Simulation summary

When the reaction O-H* + Ru(EtCp)2 → O-Ru(EtCp)* + EtCpH (Ru(EtCp)2 = bis(ethylcyclopentadienyl)ruthenium) at a full inhibitor layer of (dimethylamino)trimethylsilane (bound by SiMe3(NMe2) + H* → SiC3H9* + C2H7N; 2.0 per nm²), less one molecule per cell, on (0001) surface of β-Si₃N₄ with 6.0 OH and 6.0 NH groups per square nanometre (cell footprint 1.50 nm², gas pressure set to 10 Pa) is calculated with transition-state theory on r2SCAN+rVV10 (remark: not checked against measurements; from a constrained structure, not a true saddle; the slab has a lower form; with estimated vibrations), the Arrhenius E_a of the reaction from the adsorbed state at 250 °C is 1.33 eV, the log10 of the prefactor of the reaction from the adsorbed state in s⁻¹ at 250 °C is 13.2, the log10 k_fwd (k_fwd in s⁻¹, adsorbed reactant) at 250 °C is 0.4, the decadic logarithm of the reverse reaction rate constant, k in s⁻¹, at 250 °C is 12.2 and the log10 γ (γ = reaction probability per collision) at 250 °C is -16.0.